Crystal, Symmetry, System, Theory, Remark, Result
amorphous SiO2 surface with an OH density of 4.1 nm⁻², -, "reaction O-H* + CoCp2 → O-Co(C5H5)* + CpH (CoCp2 = bis(cyclopentadienyl)cobalt) at a full inhibitor layer of acetic acid (bound by AcOH + OH* → C2H3O2* + H2O; 3.4 per nm²), less one molecule per cell,, A = 1.45 nm² per cell", rev-vdW-DF2//r2SCAN+rVV10, not checked against measurements; its electronic state is in doubt; one patch of a glass that a learned potential made; the slab has a lower form, reaction energy (from the separated reactants to the separated products) 1.19 eV
amorphous In-Ga oxide (In:Ga = 1:2), -, "O atom (bonded to 1 In and 2 Ga; 3.08 Å from the defect) at an O vacancy (charge +2; the missing O was bonded to 1 In and 2 Ga; nearest metals Ga at 1.7 Å, Ga at 1.9 Å, In at 2.2 Å, In at 3.2 Å and Ga at 3.5 Å)", DFT-r2SCAN, "not checked against measurements; a learned potential made the glass; without the cell's charged background, about 0.2 eV higher per unit of positive charge; with the core hole its sign may differ", initial-state O 1s binding-energy shift (relative to its element's mean in the defect-free film) -0.28 eV; initial-state O 1s binding-energy shift (relative to the same atom without the defect) -0.09 eV
the gas-phase oxidative addition MoCp(CO)(NO) + SiH2Cl2 → MoH(SiHCl2)Cp(CO)(NO), -, -, ωB97X-V, -, Hirshfeld charge on the Mo in the first reactant 0.43 e
amorphous 1:1:4 indium-gallium-zinc oxide, -, "O atom (bonded to 1 In and 2 Zn at 1.86 to 2.08 Å), pristine, quenched model 4", LAK on r2SCAN geometries, such values missed their lab check; a learned potential made the glass, quadrupole coupling C_Q of ¹⁷O 4.31 MHz
reaction Rh(EtCp)(cod)* → Rh(EtCp)* + cod* on Rh(111), -, "cod: 1,5-cyclooctadiene", harmonic transition-state theory on RPBE//rev-vdW-DF2, DFT didn't follow the whole path, "log10 of the backward rate constant in s⁻¹ (300 °C, per site at unit coverages) -7.6; log10 of the reaction probability per collision from the gas (300 °C) -23.1"
an isolated pair of neutral V and Tl atoms, -, "lowest electronic state found, head-on collision, by centre-of-mass energy", scalar-relativistic LDA, not checked against measurements, distance of closest approach (at 300 eV) 0.883 Å; distance of closest approach (at 1000 eV) 0.650 Å; distance of closest approach (at 3000 eV) 0.4655 Å
gas-phase dissociation Ge(iPr)Cl3⁻ → Ge(iPr)Cl2⁻ + Cl, -, -, ωB97M-V//ωB97X-D3(BJ), not checked against measurements, dissociation energy at 0 K 2.38 eV
aqueous cleavage of the Si-N bond of Si(NH2)2(OH)-NHSiH3 (a cluster model of silicon nitride) by water (helped by NH4⁺), -, "3 added explicit waters, c(etchant) = 1 mol/L, along the associative path", r2SCAN-D4/SMD//B3LYP-D4, this method missed its lab check; ωB97M-V's Si-N barriers are far below those from measured etch rates, "Gibbs energy barrier at 25 °C (largest rise from the reactants or any minimum reached first) 40.4 kJ/mol; log10 of the Eyring rate per bond in s⁻¹ (25 °C, 1 mol/L of etchant) 5.7"
gaseous Hf(SH), -, name: (sulfanyl)hafnium, ωB97M-V//ωB97X-D3(BJ), the neutral has a lower form, ground-state spin multiplicity 2
TiSi2, Fddd, "(113) surface, outer planes as cut: Si/Si/Si/Si at depths of 0.0/0.6/0.8/1.4 Å, axes: 4.8 × 8.3 × 8.5 Å", RPBE//rev-vdW-DF2, not checked against measurements, surface energy (at mid-range chemical potentials) 1.67 J/m²
"CoAl film grown by thermal ALD from successive Co(CO)3(NO), Al(CH3)3 and H2 exposures, in that order, on Al/Co-terminated CoAl(110)", -, "doses: 10 Pa for 2 s then 100 Pa for 10 s then 100 Pa for 10 s, with 5 s purges", a mean-field microkinetic model on rev-vdW-DF2 (worse than guessing on published processes), "this model missed its lab check; growth from the precursor alone may be false; the model has no sink for the precursor's carbon, so any that stays limits growth; saturation is unsure, as dense layers rebuild the surface; the precursor may go on decomposing, so the real window may end far lower; the film may be impure", lowest temperature of the ALD window (scanned from 50 to 400 °C) 300 °C
CH3CH2OH* → CH3CHOH* + H* on Mo(110) already carrying 10.7 × 10¹⁴ F adatoms/cm², -, in-plane cell area 1.12 nm², rev-vdW-DF2, "this method missed its lab check on clean surfaces' barriers; the layer rearranges into a higher form than its reference, and a lower one may exist; the layer has a lower arrangement that the search missed; the barrier may be too high, as the path starts above the reactants' lowest state", reverse activation barrier from the separately adsorbed products 1.01 eV
gas-phase reaction Mg(tBu)2 → MgH(tBu) + Me2C=CH2, -, -, ωB97M-V//PBE0-D3(BJ), not checked against measurements, activation enthalpy at 298 K (one step) 136.8 kJ/mol; Gibbs energy of activation at 298 K and 1 bar (one step) 133 kJ/mol; Gibbs energy of activation at 500 K and 1 bar (one step) 130 kJ/mol; Gibbs energy of activation at 700 K and 1 bar (one step) 127 kJ/mol
bare TiN(100), -, "C atom (in C2H6N; bonded to 3 H and N; one of 2 alike) of the adsorbed product of the step Hf(NMe2)4 → Hf(NMe2)3* + NMe2*, coverage 0.86 per nm²", PBEsol ΔSCF on r2SCAN+rVV10 geometries, not checked against measurements; the program warned about the relaxation's electronic state; the product may have lower forms; the hole is probably overscreened in this small cell, "core-level C 1s binding-energy shift (relative to C bonded to 3 H and N in gaseous Hf(NMe2)4, after adding the adsorbate-free surface's work function) -2.03 eV"
amorphous Ta2O5 with 4.7 OH per nm², -, "reaction [C6H5N]H* + Ru(EtCp)2 → [C6H5N]Ru(EtCp)* + EtCpH (Ru(EtCp)2 = bis(ethylcyclopentadienyl)ruthenium) at a full inhibitor layer of aniline (bound by aniline + OH* → C6H6N* + H2O; 3.9 per nm²), less one molecule per cell,, 1.27 nm² cell", r2SCAN+rVV10, not checked against measurements; one patch of a glass that a learned potential made; the slab has a lower form, transition-state energy (relative to the separated reactants) 1.96 eV; reaction energy (from the separated reactants to the adsorbed products) 1.13 eV; reaction energy (from the separated reactants to the separated products) 2.26 eV
Al2Cu, "I4/mcm, tetragonal", "H_i, other low-energy H position, CN = 2 (Al), 1.40 Å to the nearest regular Al lattice site", PBEsol on rescaled r2SCAN geometries, not checked against measurements, "relative energy (above r2SCAN's most stable site, which has H next to 2 Al; without zero-point energy) -0.02 eV"
monoclinic HfO2, -, "Ti_Hf–V_O, -2 charge state, total spin 1, O site with 4 bonds to Hf averaging 2.20 Å, approximate point group C1", PBEsol on HSE06 geometries, -, net spin on all the Hf atoms 0.30 electrons; net spin on all the O atoms 0.34 electrons; net spin on all the Ti atoms 1.35 electrons
In-P bond oxidation in an aqueous medium with Br2 as the oxidizing agent (InP represented by an InCl2(H2O)-PH2 cluster), -, "extra explicit H2O: 3, etchant: 1 mol/L, reaction type: multistep oxidation", PBE0-D3(BJ)/SMD//B3LYP-D4, this method missed its lab check; includes the metal's uptake of water; the metal may hold too few waters, "Gibbs energy of the reactant complex relative to the separated reactants (25 °C) 10.1 kJ/mol; Gibbs energy of the intermediate relative to the separated reactants (with the bond whole and no new group other than water on the metal after the oxidant has split, 25 °C) -155.9 kJ/mol; Gibbs energy of the product complex relative to the separated reactants (25 °C) -234.9 kJ/mol"
Ti5Si3(10-11) surface, "P63/mcm, hexagonal", outer planes as cut: Ti2/Si/Ti/TiSi at depths of 0.0/0.6/0.7/1.0 Å, rev-vdW-DF2, not checked against measurements, surface energy (at mid-range chemical potentials) 2.41 J/m²; surface energy (Si-poor limit) 2.33 J/m²; surface energy (Si-rich limit) 2.50 J/m²
acid hydrolysis of the Si–C bond in Si(OH)3-CH2SiH3 (a cluster model of SiC or SiCO) by H3O⁺ in aqueous solution, -, "extra explicit H2O: 4, etchant: 1 mol/L, pathway: direct, no adduct", ωB97M-V/SMD//B3LYP-D4, "this method missed its lab check; probably too high, as the hydronium must stay beside the bond", "Gibbs energy of the reactant complex relative to the separated reactants (25 °C) 24.4 kJ/mol; Gibbs energy of the first transition state relative to the separated reactants (H transfer, 25 °C) 160.7 kJ/mol; Gibbs energy of the intermediate relative to the separated reactants (with the bond whole, 25 °C) 130.3 kJ/mol; Gibbs energy of the second transition state relative to the separated reactants (Si-O forms, Si-C breaks and H transfer, 25 °C) 145.9 kJ/mol; Gibbs energy of the product complex relative to the separated reactants (25 °C) -50.8 kJ/mol"
"amorphous Si3N4 film surface with NH2 and NH site densities of 4.3 and 4.3 nm⁻², respectively", -, "reaction [C4H7O]H* + RuO4 → [C4H7O]ORuO2(OH)* at a full inhibitor layer of butanal (bound by butanal → C4H8O*; 0.9 per nm²), 10 Pa gas pressure, 1.16 nm² cell", transition-state theory on rev-vdW-DF2//r2SCAN+rVV10, not checked against measurements; its edge-sharing tetrahedra may be unusually reactive; one patch of a glass that a learned potential made; the slab has a lower form; with estimated vibrations, "log10 of the net rate per site in s⁻¹, ignoring competing reactions (150 °C) 2.9; log10 of the net rate per site in s⁻¹, ignoring competing reactions (250 °C) 2.6; log10 of the net rate per site in s⁻¹, ignoring competing reactions (350 °C) 2.0"
vacuum-separated Hf0.5Zr0.5O2 (001) slab containing 6 cation planes and constructed from the tetragonal structure (space group P42/nmc), -, "Miller indices referred to a 3.6 × 3.6 × 5.2 Å cell, alternating Hf and Zr planes, 1 H2O adsorbed per 26 Å² cell on each surface", r2SCAN on r2SCAN+rVV10 geometries, "not checked against measurements; the film left that phase as it relaxed, and what it became depends on the search; sensitive to the arrangement of H", magnitude of the difference between its faces' vacuum levels 0.20 eV
gaseous GaF(OH)2, -, name: fluorodihydroxogallium, ωB97M-V without VV10//ωB97X-D3(BJ), not checked against measurements, mean static electronic polarizability 5.09 Å³
"HfO2 + 6.25 at.% Ce (cation basis), orthorhombic Pbca, antipolar", -, "Hf30Ce2O64 SQS supercell, one configuration, matched to the polar phase's (001) plane at +2% biaxial strain, own lowest-energy orientation", r2SCAN+rVV10, -, volume per cation site 34.08 Å³; mean in-plane stress (positive if tensile) 7.7 GPa